Simulation summary

crystal; space group; case; functional; remark; result; experiment
amorphous InGaZnO4; -; "O atom (bonded to 1 In, 1 Ga and 2 Zn; 3.18 Å from the defect) at interstitial H (charge +1; as a hydroxyl; nearest metals Zn at 2.3 Å, Zn at 2.3 Å, Zn at 2.5 Å, In at 2.6 Å and Ga at 2.9 Å)"; DFT (r2SCAN); "such values missed their lab check; a learned potential made the glass"; "electric quadrupole coupling constant C_Q of the O-17 nucleus 3.03 MHz; η_Q 0.77"; -
wurtzite ZnO(10-10) (initially clean) at a coverage of 4.5 HBr/nm²; -; removal of one surface atom as ZnBr2(g), 1.34 nm² cell; rev-vdW-DF2//r2SCAN+rVV10; "not checked against measurements; an upper bound"; minimum removal energy over the sites sampled, any ligands coming from the surface 3.14 eV; -
ordered Hf0.5Zr0.5O2; Pc, #7; complex formed by Al at the Hf position and F at the O position, an ordered alloy, in its lowest form at each charge; hybrid DFT (HSE06); not checked against measurements; "V_rel (q = 0) -1.6 Å^3; biaxial strain coefficient of the formation energy, (001) plane, tensile strain positive, charge state q = 0 35 meV/%; dE_f/dε (uniaxial stress ∥ [100], tensile ε > 0, q = 0) -29 meV/%"; -
gaseous OsCl3⁺; -; triplet, cation of: osmium trichloride; PBE0-D3(BJ)//ωB97X-D3(BJ); -; quintet–triplet electronic energy gap (E_Q − E_T) 0.43 eV; -
amorphous SiO2 with 4.1 OH per nm²; -; "reaction Ru(chd)(CO)3 → Ru(chd)(CO)2* + CO (Ru(chd)(CO)3 = tricarbonyl(1,3-cyclohexadiene)ruthenium) at a full inhibitor layer of trimethoxy(propyl)silane (bound by Si(nPr)(OMe)3 + H* → SiC5H13O2* + CH4O; 2.8 per nm²), less one molecule per cell,, 1.45 nm² cell"; r2SCAN+rVV10; "not checked against measurements; one patch of a glass that a learned potential made; the separated products may be too high; the slab has a lower form"; reaction energy from the separated reactants to the separated products 0.85 eV; -
bare (0001) face of ruthenium; -; "reaction [C2H5O]* + MoCl5 → Cl* + [C2H5O]MoCl4 at a full inhibitor layer of ethanol (bound by EtOH → C2H5O* + ½ H2; 5.7 per nm²), 1.57 nm² cell"; optB88-vdW//r2SCAN+rVV10; "not checked against measurements; a lower path may exist; from a constrained structure, not a true saddle; the products lie above the transition state; the top may be a constrained point on the way into the layer"; TS energy relative to separated reactants -0.74 eV; -
H2O on clean monoclinic HfO2(001); -; coverage 0.95 per nm², intact; r2SCAN+rVV10; "the surface is metastable, as it has a lower form; at best metastable, as a reacted form is lower in r2SCAN+rVV10"; "adsorbate charge state from Bader charge analysis (net charge, electron gain negative) 0.02 e; ΔE_vac on adsorption -0.51 eV"; -
CCHCCHO adsorbed on the Mo (321) facet; -; -; optB88-vdW//rev-vdW-DF2; the same calculation in rev-vdW-DF2 missed its lab check; ΔE_form with CH4, H2O and H2 gases as the energy reference 2.64 eV; -
Ni2Si(001) slab; Pnma, #62; outer planes as cut: Si/Ni/Ni/Si at depths of 0.0/0.6/1.3/1.9 Å, axes: 5.0 × 3.7 × 7.0 Å; r2SCAN+rVV10//rev-vdW-DF2; not checked against measurements; electron work function 5.0 eV; Ni2Si (Pnma): work function = 4.94 eV
a-InGaZnO (In:Ga:Zn = 3:1:1); -; "O atom (of a hydroxyl; neighbours In at 2.24 Å (which has 5 O), In at 2.33 Å (6 O), In at 2.37 Å (6 O), Zn at 2.49 Å (5 O); H at 0.972 Å; 0.97 Å from the defect) at interstitial H (charge +1; as a hydroxyl; nearest metals Zn at 2.5 Å, In at 2.7 Å, Zn at 2.7 Å, In at 2.8 Å and Zn at 2.8 Å)"; LAK on r2SCAN geometries; "such values missed their lab check; a learned potential made the glass"; "electric quadrupole coupling constant C_Q of the O-17 nucleus -7.31 MHz; η_Q 0.19"; -
(01-12) facet of InF3; -; reaction InI2* + F* + SiI4(g) → InI3* + SiFI3(g) at a top In atom (originally bonded to 6 F), 1.17 nm² cell; r2SCAN+rVV10; "not checked against measurements; a state may be metastable"; reaction energy of the ligand's uptake -0.53 eV; -
diamond cubic Si; Fd-3m; Sn on Si's site next to interstitial Fe, charge +1, spin 3/2, about C2v symmetry, nucleus: Si with 4 Si at 2.33 to 2.36 Å, 4.8 Å from the atom with the most spin, mean of 2 alike; DD-PBE0 on HSE06 geometries; -; integrated spin magnetization in the atom's Voronoi volume 0.017 electrons; -
a-InGaZnO (In:Ga:Zn = 2:1:1); -; "Zn atom (neighbours O at 1.90, 1.91 and 2.02 Å; H at 1.70 Å; nearest metal In at 2.97 Å; 1.7 Å from the defect) at an O vacancy holding one H (charge +1; as H on metal; the missing O was bonded to 3 In and 1 Zn; nearest metals Zn at 1.9 Å, In at 2.2 Å, In at 2.4 Å, In at 2.6 Å and In at 3.5 Å)"; DFT (r2SCAN); "not checked against measurements; a learned potential made the glass; without the cell's charged background, about 0.2 eV higher per unit of positive charge; with the core hole its sign may differ"; "Zn 1s binding energy shift in the initial-state approximation, relative to the Zn mean in the pristine film 0.69 eV; initial-state zinc 1s core-electron binding energy minus that of the same atom without the defect 0.47 eV"; -
gas-phase EI fragmentation pathway Co(CO)2(NO)(OH2) + e⁻ → [Co(CO)2(NO)]⁺ + H2O + 2e⁻; -; -; ωB97M-V//ωB97X-D3(BJ); "not checked against measurements; spin-contaminated"; 0 K thermochemical threshold energy 7.80 eV; -
a-Si3N4 with 4.3 NH2 sites and 4.3 NH sites per nm² of surface; -; O atom (bonded to C, and to Si of the surface) of intact adsorbed MeCHO, coverage 0.86 per nm²; HSE06 ΔSCF on r2SCAN+rVV10 geometries; "its lab check passed, but had no case like this; one small patch, and a learned potential made the glass; the surface is metastable, as it has a lower form; at best metastable, as a reacted form is lower"; O 1s core-level binding energy (CLBE, from the surface's pre-adsorption vacuum level, aligned to one measured peak) 535.02 eV; -
reaction CHCHCHCHCH* + O* → CHCHCHCHC* + OH* on the Rh(111) surface; -; -; RPBE//rev-vdW-DF2; not checked against measurements; ΔE of reaction with adsorbates at infinite separation 0.07 eV; -
insertion channel of the gas-phase GeH2 + SiH4 reaction leading to GeH3SiH3; -; -; transition-state theory with Eckart tunneling on PBE0-D3(BJ)//ωB97X-D3(BJ); "the same calculation in ωB97M-V missed its lab check on rates; overstated, as the saddle lies below the reactants; may be far slower at low pressure"; "log10(k_∞/cm³ molecule⁻¹ s⁻¹) at 100 °C -9.3; log10(k_∞/cm³ molecule⁻¹ s⁻¹) at 200 °C -9.4; log10(k_∞/cm³ molecule⁻¹ s⁻¹) at 300 °C -9.5; log10(k_∞/cm³ molecule⁻¹ s⁻¹) at 400 °C -9.7"; -